Computed values

compound; symmetry; case; theory; calculated largest gap near E_F [eV]; calculated ε(lowest unoccupied) − ε(highest occupied) [eV]
HgZn2Se3; Cc; Bi_Hg center, 1 in 6; DFT-HSE06; 1.412; 0.000